Simulation summary

When a single tungsten adatom on Cu(111) whose surface layer is a quarter Au is calculated with transition-state theory on RPBE with r2SCAN+rVV10's prefactor (remark: not checked against measurements; the added element's arrangement is assumed; the prefactor is assumed, and may be tenfold off), the per-path rate constant for adatom exchange with a surface atom at 25 °C is 63 s⁻¹, the per-path rate constant for adatom exchange with a surface atom at 100 °C is 7700 s⁻¹, the per-path rate constant for adatom exchange with a surface atom at 250 °C is 1.8e+06 s⁻¹ and the per-path rate constant for adatom exchange with a surface atom at 400 °C is 3.8e+07 s⁻¹. When a lone Ga ad-atom on Al(100) is calculated with transition-state theory on r2SCAN+rVV10 (remark: this method missed its lab check on barriers; the prefactor is assumed, and may be tenfold off), the per-path rate constant for adatom exchange with a surface atom at 25 °C is 2.6e+06 s⁻¹, the per-path rate constant for adatom exchange with a surface atom at 100 °C is 4.6e+07 s⁻¹, the per-path rate constant for adatom exchange with a surface atom at 250 °C is 1.2e+09 s⁻¹ and the per-path rate constant for adatom exchange with a surface atom at 400 °C is 7.4e+09 s⁻¹. When a single Cu adatom on two layers of pseudomorphic Cu on Pt(111) is calculated with transition-state theory on r2SCAN+rVV10 with PBEsol's prefactor (remark: not checked against measurements; it's partly embedded in the top layer; the slab's magnetism may be an artefact; the added element's arrangement is assumed; the prefactor is assumed, and may be tenfold off), the per-path rate constant for adatom exchange with a surface atom at 25 °C is 1.3e+11 s⁻¹. We ran transition-state theory on PBEsol with r2SCAN+rVV10's prefactor on a lone Si ad-atom on Au(111) (remark: the same calculation in r2SCAN+rVV10 missed its lab check on barriers; the prefactor is assumed, and may be tenfold off) and found that its per-path rate constant for adatom exchange with a surface atom at 25 °C is 900000 s⁻¹, its per-path rate constant for adatom exchange with a surface atom at 100 °C is 2.1e+07 s⁻¹, its per-path rate constant for adatom exchange with a surface atom at 250 °C is 7.3e+08 s⁻¹ and its per-path rate constant for adatom exchange with a surface atom at 400 °C is 5.3e+09 s⁻¹.